First-principles data

When TiPtSi2 (Pmn21) (+1.5% biaxial strain in the (001) plane) is calculated with DFT-PBE, the longest Ti bond length in the first coordination shell is 2.749 Å and the (001) out-of-plane strain is -1.325 %. When Ge<sub>5</sub>Si (P3m1, #156) (+1% (0001) biaxial strain) is calculated with GFN1-xTB (tight binding), the volume is 24.3 Å³/atom. We ran DFT-r2SCAN on Zr<sub>2</sub>N (P4<sub>2</sub>/mnm, #136) (uniaxial [001] strain of +2.4%) and found that its volume is 16.4 Å³/atom. When In<sub>2</sub>Ga<sub>3</sub>AuBi<sub>6</sub> (P3m1, #156) is calculated with PBE+D3(BJ) (remark: doubtful: it includes the strain energy of another functional's geometry), the ΔE<sub>f</sub> is 0.16 eV/atom.